Computed values

non-crystalline SiO2 with 4.1 surface OH groups per square nanometer, bis(cyclopentadienyl)cobalt adsorbed on a full inhibitor layer of acetic acid (bound by AcOH + OH* → C2H3O2* + H2O; 3.4 per nm²), simulation cell cross-section 1.45 nm² / transition-state theory on rev-vdW-DF2//r2SCAN+rVV10 (remark: not checked against measurements; one patch of a glass that a learned potential made; the slab has a lower form; with estimated vibrations) / Arrhenius activation energy for molecular desorption (250 °C) 0.43 eV / lg(k_des/s⁻¹), molecular desorption, T = 150 °C 11.1 / lg(k_des/s⁻¹), molecular desorption, T = 250 °C 12.1 / lg(k_des/s⁻¹), molecular desorption, T = 350 °C 12.7